Computed values

[r2SCAN+rVV10] tetragonal SnO(001)/tetragonal Ga2AsP(100) [zincblende (110)]: W_sep = 0.53 J m-2, shortest nearest-neighbour distance across the interface = 2.72 Å, interface dipole potential = -0.87 eV
[r2SCAN+rVV10 with HSE06 band edges] interface between Na(110) and β-gallia-type Ga2O3(010): Schottky barrier to the conduction band = -0.01 eV
[r2SCAN+rVV10] foordite SnNb2O6(100)/cubic Rb2O(111): W_sep = 1.18 J m-2, shortest nearest-neighbour distance across the interface = 1.99 Å, interface dipole potential = 2.63 eV
[r2SCAN+rVV10] interface between Sr(111) and Ta-terminated Ta2N(0001): W_sep = 2.18 J m-2, min(W_sep, 2γ_metal) = 0.86 J m-2, wetting angle = 0 degrees, film–substrate separation = 2.86 Å
[r2SCAN with HSE06 band edges] PtSi/InAs(110) (remark: this method failed a lab check: a barrier's change between two contacts on one III–V crystal; this method failed a lab check: a barrier's change between two nitrides or other such compounds on Si or Ge): Schottky barrier to the conduction band = -0.59 eV, Schottky barrier to the valence band = 0.83 eV
[r2SCAN+rVV10] rhombohedral GeSb2Te4(0001)/rhombohedral MoS2(0001): W_sep = 0.28 J m-2, shortest nearest-neighbour distance across the interface = 3.57 Å, interface dipole potential = -0.18 eV
[r²SCAN] Er5Ga3/InAlP2(001): interfacial energy σ = -1.50 J m-2
[HSE06+SOC] interface of In0.0625Al0.5625Ga0.375Sb with CdS1−xTex (x = 0.25) grown on Zn0.9375Mg0.0625Te(110) (remark: this method failed a lab check: barrier for electrons): conduction band offset (second layer relative to the first layer) = -1.107 eV